Calculations on SnZrHfS2Te3Se (Cm) with rVV10 yield a formation energy of -0.86 eV per atom. With r2SCAN meta-GGA, we obtain for a (110)-oriented Zn2CaSr3 surface (P4mm) (5.4-Å-thick slab) a surface energy of 0.49 J/m². With SevenNet-l3i5 (machine-learned potential), we obtain for Ag4Ta3NbO12 (Im-3m) a volume of 12.8 Å³ per atom. Calculations on the (11-20) surface of AgCu6 (R-3) (6.8 Å film) with r2SCAN+SOC yield a work function of 4.38 eV. Calculations on a neutral Xe interstitial in MoHfO4 (I41/amd) (24-atom supercell) with DFT (PBEsol) yield a net spin moment of the cell of 3.914 μB and a largest spin moment on one atom of 0.953 μB. Calculations on NbTaSc2O8 (C2) with r2SCAN meta-GGA yield a calculated widest gap near the Fermi level of 3.796 eV and a calculated gap between filled and empty levels of 3.796 eV. Calculations on FeMn2As (F-43m) with optB88-vdW yield a density of states within about 0.4 eV of the Fermi level of 0.757 states/eV per atom, a spin polarisation near the Fermi level of 75.84 % and a largest spin moment on one atom of 2.576 μB. With r2SCAN meta-GGA, we obtain for Zn4Ag3LiPd4Ba4 (R3m) a volume of 24.8 Å³ per atom. With HSE06 hybrid DFT, we obtain for a (010)-oriented MoLaO4 surface (C2/c) (11.4-Å-thick slab) a calculated band gap of 1.21 eV. With GW (G₀W₀@HSE06), we obtain for Rb2MgIBr3 (C2/m) a calculated band gap of 5.83 eV. With r2SCAN+D3(BJ), we obtain for a substitutional P impurity at the S site in PdSeS (P3m1) (on 1 of 9 sublattice sites) a density of states within about 0.4 eV of the Fermi level of 0.340 states/eV per atom. Calculations on a neutral W vacancy (site 2 of 6) in HfTiW14 (Cmmm) (32-atom cell, from the pure elements) with r2SCAN meta-GGA yield a formation energy of 4.41 eV. Calculations on a (11-20)-oriented Sn2PbS3 surface (P-3m1) (8.2-Å-thick slab) with r2SCAN+rVV10 yield an electron affinity of 3.52 eV. Calculations on a neutral Pd-on-Au antisite in Ba2Pd6AuB (R-3m) (40-atom cell) with HISS yield a density of states within about 0.4 eV of the Fermi level of 0.184 states/eV per atom. With optB88-vdW, we obtain for a neutral Mg vacancy in MgRh2In (P4/mmm) (32-atom cell) a density of states within about 0.4 eV of the Fermi level of 0.489 states/eV per atom. Calculations on Co3U2Ge (P63/mmc) with SevenNet-0 (machine-learned potential) yield a bulk modulus of 171 GPa. Calculations on a (010)-oriented Au5Hf surface (Cmmm) (18.1-Å-thick slab) with HSE06 hybrid DFT (remark: doubtful: it includes the strain energy of another functional's geometry) yield a surface energy of 0.97 J/m². Calculations on the (001) surface of Al2O3 (P21/c) (7.5 Å film) with r2SCAN+D3(BJ)-ATM yield an ionization potential of 7.10 eV. With DFT-LDA, we obtain for Al4Pt3Pd3Ca2 (Cmmm) (remark: doubtful: the cell and its end members may not have kept one structure) an energy of mixing from CaPt3Al2 and CaPd3Al2 in the P6/mmm structure of -9.661 meV/atom. Calculations on Fe4PtNi3 (Pmma) with DFT (PBEsol) yield a lattice constant a of 8.251 Å, a lattice constant b of 5.054 Å and a lattice constant c of 4.402 Å. With DFT-LDA, we obtain for a (11-20)-oriented Ga4CuNi2Y surface (R-3m) (4.1-Å-thick slab) a calculated band gap of 0.00 eV. With r2SCAN meta-GGA, we obtain for a (110)-oriented AgAuYCa surface (F-43m) (7.6-Å-thick slab) a calculated band gap of 0.00 eV. With HSE06 hybrid DFT, we obtain for a neutral H vacancy in BaMgBiH (P3m1) (32-atom cell) a calculated widest gap near the Fermi level of 0.906 eV, a calculated gap between filled and empty levels of 0.693 eV, a net spin moment of the cell of 1 μB and a largest spin moment on one atom of 0.115 μB. Calculations on Ag2CaGeS2Se2 (C2) with r2SCAN meta-GGA yield a volume of 23.6 Å³ per atom.